According to r2SCAN+rVV10, SiCl4 adsorbed on bare Si0.5Ge0.5(100), with buckled dimers (p(2×2)) (coverage 0.82 per nm², intact) (remark: one random arrangement of the alloy; at best metastable, as a reacted form is lower in r2SCAN+rVV10) has a shortest nonbonded distance from adsorbate Cl to surface Si of 3.37 Å and a largest change in Si-Cl bond length on adsorption of 0.011 Å.